r²SCAN+rVV10//rev-vdW-DF2 gives the elementary step CNC(CH3)NC* + * → CNC(CH2)NC* + H* on Rh(111) (remark: not checked against measurements; the slab's lower magnetic state isn't used) a ΔE_rxn (species adsorbed separately) of 0.77 eV.
r2SCAN predicts that Fe on Ga's site next to interstitial H in beta-Ga2O3 in C2/m (charge +1, at a 6-fold site of Ga, Cs symmetry, local vibrational mode: the 3rd highest of 3, a bend or wag of H across its bond to O) has a H→D isotope shift of the defect's harmonic vibrational frequency of -368.7 cm-1, a harmonic isotopic frequency ratio ω_H/ω_D (D substituted for the H atom of the defect) of 1.383 and a ¹⁶O → ¹⁸O isotope shift of the harmonic frequency for an O atom 1.06 Å from the defect H atom of -1.8 cm-1.
HSE06 gives the N_i–N_i center in wurtzite gallium nitride in No. 186 (charge +1, spin 1/2, about C1 symmetry, nucleus: Ga with 4 N at 1.85 to 2.01 Å and 2 Ga at 2.72 to 2.73 Å, 1.85 Å from the atom with the most spin) (remark: the isotropic part lacks core polarization) a smallest-magnitude principal value of the ⁶⁹Ga hyperfine tensor of 39.5 MHz, a ⁶⁹Ga A-tensor eigenvalue of intermediate magnitude of 43.4 MHz and a largest-magnitude principal value of the ⁶⁹Ga hyperfine tensor of 52.8 MHz.
PBEsol on HSE06 geometries predicts that the point defect O_i in rocksalt magnesium oxide (charge +1, spin 1/2, about C2h symmetry, nucleus: Mg with 6 O at 1.97 to 2.12 Å, 2.12 Å from the atom with the most spin, mean of 2 alike) has a ²⁵Mg nuclear quadrupole coupling constant of 2.10 MHz and a net unpaired spin inside the atomic Voronoi polyhedron of 0.003 electrons.
PBEsol predicts that perovskite SrTiO3 with 7 Sr replaced by Ba in a supercell of 8 formula units (one quasi-random cell, stress-free, space group R3m, pseudocubic axes a ≤ b ≤ c) (remark: not checked against measurements) has an a of 3.978 Å, a length of lattice vector b of 3.978 Å, a lattice constant c of 3.978 Å, a unit-cell volume per formula unit (V/Z) of 62.94 Å3, a mean octahedron–anion–octahedron bond angle of 172.7 deg and a maximum angular distortion of the unit cell from 90° of 0.1 deg.
r²SCAN ΔSCF predicts that an O atom (neighbours Zn at 1.93 Å (which has 4 O), Zn at 1.96 Å (5 O), In at 2.01 Å (5 O), Zn at 2.07 Å (5 O)) in amorphous In-Zn oxide (In:Zn = 2:1) (defect-free, quenched sample 2) (remark: not checked against measurements; a learned potential made the glass) has an O 1s binding energy relative to the average for oxygen in the defect-free film of -0.07 eV.
rev-vdW-DF2 predicts that SiBrN(CH3)2 adsorbed on Si-terminated C54-TiSi2(111) has a Bader net charge Q_ads of -0.41 e, a ΔΦ (after minus before adsorption) at one adsorbate per 1.36 nm² of -0.56 eV and a maximum harmonic vibrational wavenumber of the adsorbate of 3009 cm-1.
RPBE at r²SCAN's lattice predicts that Mg on Al's site next to interstitial H in alpha-Al2O3 in R-3c (charge +2, C1 symmetry, local vibrational mode: the 3rd highest of 3, a bend or wag of H across its bond to O) has a harmonic wavenumber ν̃ of 1042 cm-1.
r²SCAN+rVV10//rev-vdW-DF2 predicts that the decomposition of surface-bound H2 to 2 surface-bound hydrogen atoms on Mo(110) already carrying 8.0 O per nm² (1.12 nm² cell) (remark: not checked against measurements) has a ΔE_rxn (species adsorbed separately) of -0.99 eV.
PBEsol gives Mn-doped Cu Σ5 (210)[001] symmetric tilt grain boundary (fcc) (one solute atom per 0.86 nm²) (remark: only its sign in r2SCAN was checked against measurements) a Δ(2γ_int) per solute atom in the Rice-Wang model, solute at its most stable site on either fracture surface (negative = embrittling) of 0.24 eV.
r2SCAN predicts that the V_O–C_Si center in quartz (silica) in No. 154 (charge +2, C1 symmetry, local vibrational mode: the highest of 2 found about its light atoms, mainly a stretch of O-C) (remark: further local modes may be missing) has a KE(defect C)/KE(mode) of 0.66, a mode kinetic energy fraction on O at 1.27 Å from the defect's C of 0.23, a mode kinetic energy fraction on O at 1.28 Å from the defect's C of 0.05 and a polar angle θ of the displacement relative to c (defect C) of 47 deg.
LDA predicts that wurtzite GaN with Y on 41.7% of the cation sites (stress-free, one quasi-random Ga28Y20N48 cell, uniform polarization reversal through the layered hexagonal structure) (remark: the same calculation in r2SCAN+rVV10 missed its lab check; real films switch at far lower fields) has a forward-switching intrinsic E_c, from the steepest gradient of the energy–polarization path of 16.3 MV/cm and an ideal coercive field from the steepest point of the switching energy profile, backward of 18.9 MV/cm.